Calculated properties

Calculations on W((CH3)3CN)2(N(CH3)2)2 adsorbed on Si-terminated tetragonal WSi2(112) with rev-vdW-DF2 (remark: this method missed its lab check on binding energies) yield a harmonic free energy of adsorption at 10 Pa (200 °C) of -0.80 eV, a harmonic free energy of adsorption at 10 Pa (300 °C) of -0.41 eV and a harmonic free energy of adsorption at 10 Pa (400 °C) of -0.02 eV.